DFT results

We ran r2SCAN+rVV10 on NbCrSe$_4$S (space group P2$_1$/m, #11) (remark: metallic, and in good metals electrons carry most of the heat) and found that its bulk over shear modulus is 1.76, its longitudinal sound speed is 3.65 km/s, its transverse sound speed is 2.08 km/s, its mean sound speed is 2.31 km/s, its Debye temperature is 249 K and its minimum lattice thermal conductivity is 0.57 W/(m K).
We ran DFT-r2SCAN on AgGa5Bi (space group P4/mmm) and found that its unscreened plasma energy of free electrons is 8.07 eV, its least unscreened plasma energy over polarisations is 7.85 eV, its lowest plasmon is 13.78 eV, its plasmonic quality −ε1/ε2 at 633 nm is 1.5, its sunlight absorbed by an opaque piece is 16 % and its daylight through a 10 nm film is 13 %.
When Ru-1212 (Ru-1212) (space group P4/mbm, #127) is calculated with DFT-r2SCAN, the volume is 12.1 Å³ per atom.
When Rb2LiBrF6 (space group Pmmn) is calculated with r2SCAN shifted to the HSE06 gap, the onset of direct absorption at 1 per μm is 5.38 eV, the calculated onset above band gap is 0.34 eV, the onset of direct absorption at 10 per μm is 5.72 eV, the direct absorption at 589 nm is 0.00 per μm and the efficiency of an ideal solar cell 0.5 μm thick by direct absorption is 0.0 %.
When FeCrVSi (space group F$\bar{4}$3m, #216) is calculated with DFT-r2SCAN, the magnetisation is 0.26 T and the spin polarisation at Fermi level is -100 %.
When Au$_4$AgPd$_4$ (space group I4/mmm, #139) is calculated with DFT-r2SCAN, the resistivity times mean free path along worst axis is 11.6 ×10⁻¹⁶ Ω m².
We ran DFT-r2SCAN on Pd2AuSn2 (space group P-3m1) and found that its absorption of a small sphere in water (400 to 700 nm) is 19 μm²/μm³ and its absorption of a small sphere in water (700 to 1350 nm) is 3.4 μm²/μm³.
When Hg$_2$AsF$_6$ (space group C2/m, #12) is calculated with r2SCAN+rVV10, the formation energy is -1.92 eV per atom.